DFT results

## H migration along the Σ9 (221)[1-10] symmetrical tilt grain boundary in fcc Rh
r2SCAN results
remark: this method missed its lab check
relative energy of substitutional H, referenced to the most stable H state there: 1.31 eV
E(H_i) − E(most stable H state there): 0.00 eV

## amorphous In-Ga-Zn oxide (In:Ga:Zn = 3:1:2), Zn atom (neighbours O at 1.92, 2.00, 2.10, 2.14 and 2.21 Å; nearest metal Ga at 2.97 Å), defect-free, quenched sample 1
r2SCAN ΔSCF results
remark: not checked against measurements; a learned potential made the glass
Zn 2p chemical shift in binding energy, referenced to the average of all Zn sites in the defect-free film: -0.38 eV

## OH-terminated amorphous SiO2 (4.1 OH nm⁻²), band of the umbrella of CH3 bonded to C (mixed with the wag of CH2 bonded to C and N; 3 modes per cell) at the reacting site after the step O-H* + Hf(NEtMe)4 → O-Hf(NEtMe)3* + HNEtMe, A_cell = 1.5 nm²
r2SCAN+rVV10 results
remark: not checked against measurements; one small patch, and a learned potential made the glass; the product may have lower forms
out-of-plane IR intensity per cell: 7.3 km/mol

## Ir(111) bearing 5.9 terrace Cl per nm², etch step *IrCl2 + *Cl → IrCl3(g) (the Ir is an adatom, and takes Cl from the terrace), A = 1.02 nm² per surface cell
rev-vdW-DF2//r2SCAN+rVV10 results
remark: not checked against measurements
reaction barrier: 0.24 eV
backward barrier from the adsorbed product state: 0.50 eV

## Ti in place of one Si atom in the top plane of the Si-terminated MnP-type RhSi(011) surface, c > a > b cell setting
RPBE on rescaled rev-vdW-DF2 geometries results
remark: the same calculation in rev-vdW-DF2 missed its lab check on pure metals
Ti_Si defect formation energy with chemical potentials from solid Ti and solid Si: 0.76 eV
segregation energy E_seg with respect to the same type of site at a depth of 4.2 Å (negative if this site is favoured): -0.33 eV

## S substituting for Ru at the Σ3 (111)[1-10] symmetric tilt grain boundary in CsCl-type RuAl, 3.24 solute atoms per nm²
PBEsol + Landauer transport results
remark: the same calculation in r2SCAN missed its lab check on pure metals' clean boundaries; may not be converged
excess specific resistance relative to the clean boundary: 0.53 fΩ m²
specific resistance: 2.03 fΩ m²
mean electron reflectivity: 73.7 %
Landauer conductance per unit area: 0.3639 ×10¹⁵ S/m²

## La,Ta-codoped polar orthorhombic HfO2 (Pca2₁) with 3.12% La and 3.12% Ta on the cation sites, cell and ions relaxed to zero stress, single Hf30LaTaO64 SQS cell
HSE06 results
remark: not checked against measurements
a-axis length: 5.261 Å
cell parameter b: 5.052 Å
lattice constant c: 5.079 Å

## first intermediate in the aqueous cleavage of the Si-Ge bond of Si(OH)3-GeH3 (a cluster model of SiGe) by F⁻, 3 further explicit waters, etchant at 1 mol/L, associative path; at this point: adduct
ωB97M-V/SMD//B3LYP-D4 results
Si-Ge WBO (bond to leaving group): 0.83
IAO partial charge of the central Si: 1.61 e
net atomic charge of the leaving Ge from IAO population analysis: 0.07 e
Wiberg bond order of the new Si–F bond: 0.44

## second intermediate formed during Si–N scission of the Si3N4 model cluster SiF3-NHSiH3 by NH2O⁻ in water, 3 further explicit waters, etchant at 1 mol/L, associative path; at this point: adduct
B3LYP-D4/C-PCM results
Si–N_LG distance (LG: leaving group): 1.735 Å
Si–O distance to the incoming group: 1.700 Å
entering group–reaction centre–leaving group bond angle: 125 degrees

## gas-phase reaction SrCp2 → SrCp + Cp
a collision-limit estimate on CCSD(T)//PBE0-D3(BJ) results
remark: not checked against measurements
common logarithm of an upper bound on the high-pressure-limit rate constant in s⁻¹ at 200 °C: -22.8
common logarithm of an upper bound on the high-pressure-limit rate constant in s⁻¹ at 300 °C: -15.5
common logarithm of an upper bound on the high-pressure-limit rate constant in s⁻¹ at 400 °C: -10.4

## thermal ALD cycle WOCl4 → purge → SiHCl3 → purge → H2 → purge for WSi2 on Si-terminated WSi2(112) of the tetragonal phase, doses: 10 Pa for 2 s then 100 Pa for 10 s then 100 Pa for 10 s, with 5 s purges
a mean-field microkinetic model on rev-vdW-DF2 (worse than guessing on published processes) results
remark: this model missed its lab check; some by-products' volatility is assumed; saturation is unsure, as dense layers rebuild the surface; etching; that may be false, as this functional puts deposition too far uphill; etching may be this functional's error
net per-cycle Si growth at 400 °C: -2.1 atoms/nm²
net per-cycle W growth at 400 °C: -1.0 atoms/nm²

## β-Si3N4(0001) with 6.0 OH and 6.0 NH per nm², reaction O-H* + MoO2(acac)2 → O-MoO2(acac)* + Hacac (MoO2(acac)2 = bis(acetylacetonato)dioxomolybdenum), 1.50 nm² cell
r2SCAN+rVV10 results
remark: the slab has a lower form
length of the new Mo-O bond in the product: 1.90 Å

## reaction Ta((CH3)3CN)(N(CH3)2)2(NH3)* → Ta((CH3)3CN)(HN(CH3)2)(N(CH3)2)(NH2)* on N-terminated ε-TaN(10-11)
harmonic transition-state theory on rev-vdW-DF2 results
remark: this method missed its lab check on barriers
log10(k_f/s⁻¹) at 200 °C: 6.5
log10(k_f/s⁻¹) at 300 °C: 7.6
log10(k_f/s⁻¹) at 400 °C: 8.5
log10(k_rev/s⁻¹) at 300 °C: 5.5

## an isolated pair of neutral V and Ir atoms, lowest electronic state found, relative to the separate atoms
scalar-relativistic Hartree-Fock results
remark: not checked against measurements
pair potential V(r) at r = 0.3 Å: 9859.0 eV
pair potential V(r) at r = 0.35 Å: 6582.5 eV
pair potential V(r) at r = 0.4 Å: 4490.1 eV
pair potential V(r) at r = 0.45 Å: 3142.8 eV
pair potential V(r) at r = 0.5 Å: 2261.9 eV
pair potential V(r) at r = 0.6 Å: 1243.3 eV

## a-InGaZnO4 with a surface OH coverage of 6.9 per nm², reaction HfCl4 → HfCl3* + Cl* at a full inhibitor layer of butanethiol (bound by BuSH + OH* → C4H9S* + H2O; 5.2 per nm²), less one molecule per cell,, in-plane cell area 1.16 nm², pressure of the gas 10 Pa
transition-state theory on r2SCAN+rVV10 results
remark: not checked against measurements; from a constrained structure, not a true saddle; one patch of a glass that a learned potential made; the slab has a lower form; the top may be a constrained point on the way into the layer; with estimated vibrations
Arrhenius activation energy of the reaction from the adsorbed state at 250 °C: 0.73 eV
base-10 logarithm of the Arrhenius A factor for reaction from the adsorbed precursor state in s⁻¹ at 250 °C: 14.6
base-10 logarithm of the unimolecular rate constant from the adsorbed state in s⁻¹ at 250 °C: 7.5
log10 k_r (reverse reaction, k_r in s⁻¹) at 250 °C: -2.7
base-10 logarithm of the reactive sticking coefficient, 250 °C: -2.1

## step in which adsorbed MoOCl4 and adsorbed Si react to give adsorbed MoOCl3 and adsorbed SiCl on Mo(321)
RPBE//rev-vdW-DF2 results
remark: close to its periodic image, so may depend on the cell's size; only an estimate, as no saddle converged; further bonds break past the saddle
activation barrier from reactants adsorbed at infinite separation: 0.39 eV

## Ga2O3 in the amorphous state, Ga atom (bonded to 4 O; 2.73 Å from the defect) at an O vacancy (charge +2; the missing O was bonded to 2 Ga; nearest metals Ga at 2.4 Å, Ga at 2.7 Å, Ga at 3.0 Å, Ga at 3.3 Å and Ga at 3.5 Å)
r2SCAN results
remark: such values missed their lab check; a learned potential made the glass
⁷¹Ga quadrupolar coupling constant C_Q: -28.0 MHz
EFG asymmetry parameter η: 0.88

## MgAl2O4 spinel (Fd-3m), Be on Al's site, with the pure elements as reservoirs
r2SCAN with HSE06 band edges results
remark: not checked against measurements
defect formation energy E^f for a mid-gap Fermi level: 3.24 eV
stable charge state q at midgap E_F: -1 e

## S solute atom at a CSL interface of Ir(111) and Ti(0001), one solute atom per 1.02 nm², with Ti strained 2.7% and 2.7% to fit a 16:13 surface-cell match at 13.9° rotation
PBEsol results
remark: the same calculation in r2SCAN missed its lab check; an idealized interface, with no sites tried inside the Ti; the interface's composition is only metastable; a lower structure may exist; a lower, rearranged form isn't counted; the conductor would break within itself first
Rice-Wang change in work of separation per solute atom, solute on the Ti fracture surface (negative if embrittling): -4.30 eV

## TaCl5 on the 2×1 reconstructed Si(100) surface terminated by one H per dimer atom, coverage 0.85 × 10¹⁴ cm⁻², molecular state
ωB97M-V//r2SCAN+rVV10 results
remark: not checked against measurements
E_slab+ads − E_slab − E_ads,free: -0.86 eV

## loss of a C atom from CCHCHC(C)C* to the Ru(0001) surface, leaving CCHCHCC* + C*
rev-vdW-DF2 results
remark: not checked against measurements
reaction energy at infinite separation of the adsorbed species: -0.21 eV

## InNbS2 (P-6m2), r2SCAN structure
r2SCAN + Boltzmann transport with a constant mean free path results
remark: this method missed its lab check; the bands' parts of the mean Hall coefficient nearly cancel, so unequal scattering could change even its sign
apparent carrier concentration from the magnitude of the mean Hall coefficient at 295 K: 4.43 ×10²² cm⁻³
μ_H(295 K) per nm of mean free path: 0.543 cm²/Vs

## amorphous Ta2O5 with 4.7 OH per nm², reaction O-H* + HfCl4 → O-HfCl3* + HCl, 1.27 nm² cell
optB88-vdW//r2SCAN+rVV10 results
remark: not checked against measurements; one patch of a glass that a learned potential made; the slab has a lower form
energy of the adsorbed products relative to the separated reactants: -1.76 eV

## gas-phase reaction Hf(NHtBu)(NMe2)3 → Hf(NH2)(NMe2)3 + Me2C=CH2
transition-state theory on r2SCAN-D4//PBE0-D3(BJ) results
remark: not checked against measurements
log10 k_uni (s⁻¹) in the high-pressure limit at 200 °C: -17.8
log10 k_uni (s⁻¹) in the high-pressure limit at 300 °C: -12.4
log10 k_uni (s⁻¹) in the high-pressure limit at 400 °C: -8.6

## the reaction SiH2N(C(CH3)(NCH(CH3)2))(CH(CH3)2)* → iPr-amd* + SiH2* on Si-terminated CoSi2(111), iPr-amd: N,N'-diisopropylacetamidinate
optB88-vdW//rev-vdW-DF2 results
remark: not checked against measurements
reaction energy at infinite separation of the adsorbed species: 0.18 eV

## entrance-channel complex of the gas-phase Al(CH3)2Cl + AlI3 → Al(CH3)ClI + Al(CH3)I2 exchange reaction, spin-zero state
ωB97X-D3(BJ) results
Al–C distance (bond formed in the reaction): 4.15 Å
MBO(Al–C) for the bond formed during the reaction: 0.00

## theta-Al2O3 (C2/m), nearest-neighbor F(O)–H(i) pair, C1-symmetric defect at the 3-fold O site, q = 0
HSE06 at r2SCAN's lattice results
d_min(H–Al) at the defect: 1.605 Å
mean separation of the defect's fluorine atom from 2 neighbouring aluminum atoms: 1.896 Å

## TiSi2O6 in the amorphous state, reaction Ti-O + H2O → Ti-OH + H-O of one molecule with one Ti-O bond, single reaction site picked for a low TS: breaking bond 1.75 Å, first shell of attacked Ti 4 O, first shell of leaving O 2 Ti, angle at leaving atom 99°
r2SCAN+rVV10 results
remark: barely checked against measurements; a learned potential made the glass; other bonds change too; probably about 0.2 eV too low, to judge by coupled cluster on molecules; the search is unsure in glasses with a metal; the attacked bond doesn't fully break; counted from a lower form of the glass
energy of the activated complex relative to the free gas and the bare glass: -0.40 eV

## free-standing GaS monolayer with Mg at the Ga site
HSE06 results
remark: such values missed their lab check
donor level (+/0) above E_v: 0.86 eV
donor level (+/0) below E_c: 2.38 eV
ε(+1/0) vs. vacuum: -5.92 eV
acceptor level (0/-) above E_v: 1.40 eV
acceptor level (0/-) below E_c: 1.83 eV
ε(0/-1) vs. vacuum: -5.37 eV

## MoO2(NH2)Br* → MoO2Br* + NH2* on the Mo/N-terminated β-Mo2N(001) surface
RPBE//rev-vdW-DF2 results
E_a from the adsorbed reactant: 0.90 eV

## Ge-I, nearest-neighbor Va(Ge)–F(i) pair, at the measured lattice, charge -2, spin 1/2, about C1 symmetry, nucleus: Ge with 4 Ge at 2.46 to 2.49 Å, 4.26 Å from the atom with the most spin
r2SCAN on HSE06 geometries results
remark: probably depends on the cell's size; sensitive to the k-mesh
Voronoi atomic spin population ρ: 0.034 electrons

## Si3H8 adsorbed on δ-Ni2Si(100) (b < a < c setting) with Ni termination
RPBE//rev-vdW-DF2 results
remark: the same calculation in rev-vdW-DF2 missed its lab check; an adsorbate has partly split
chemisorption or physisorption energy (negative if bound): -2.22 eV
formation energy relative to SiH4(g) and H2(g): -2.02 eV